First-principles data

crystal & symmetry & method & G-modulus [GPa] & elastic modulus [GPa] \\
\hline
rhombohedral ScZr₂PS₄ & R-3m & r2SCAN & 20 & 52 \\
orthorhombic LiInTe₂ (lithium indium telluride) & Pna2₁ & r2SCAN & 11 & 30 \\
cubic Bi₃Sc₂Al₃O₁₂ & Ia-3d & r2SCAN & 73 & 190 \\
Cs2AgLuCl6 & Fm-3m & r2SCAN+rVV10 & 13 & 33 \\